Calculated properties

When cubic CdS(111)B covered by face-centered cubic Pt(111), lattice match 2 is calculated with r2SCAN+rVV10 (remark: this method failed a lab check: work of separation), the work per unit area to separate the interface into two free surfaces is 1.84 J/m².
We ran r2SCAN+rVV10 on cubic GaP(111)A covered by hexagonal Co(0001), lattice match 2 (remark: this method failed a lab check: work of separation) and found that its work per unit area to separate the interface into two free surfaces is 2.29 J/m².
We ran r2SCAN+rVV10 on R-3m Bi(01-12) on P21/c HfO2(11-1) (remark: this method failed a lab check: work of separation) and found that its work per unit area to separate the interface into two free surfaces is 0.488 J/m².
When Zr5Ge3 in contact with Ge(110) is calculated with r2SCAN with HSE06 band edges, the n-type Schottky barrier is 0.554 eV and the p-type Schottky barrier is 0.0989 eV.
When rhombohedral Al2O3(01-12)/tetragonal CuInS2(101) is calculated with r2SCAN+rVV10 with HSE06 band edges, the hole barrier from Al2O3 into CuInS2 is -3.21 eV and the electron barrier from CuInS2 into Al2O3 is 3.80 eV.
We ran r2SCAN+rVV10 with HSE06 band edges on ZrS2/PtSeTe bilayer (remark: unreliable, as it has next to no gap) and found that its electron barrier from PtSeTe into ZrS2 is -1.02 eV.
When CdIn2GeN4 (space group Pmn2_1, no. 31) is calculated with DFT (r2SCAN), the mean atomic volume is 14.3 Å^3/atom.
We ran r2SCAN+rVV10 on Cmcm CaSO4(010) on Fd-3m C(100) and found that its work per unit area to separate the interface into two free surfaces is 0.313 J/m², its shortest nearest-neighbour distance across the interface is 2.63 Å and its interfacial dipole energy is -0.0180 eV.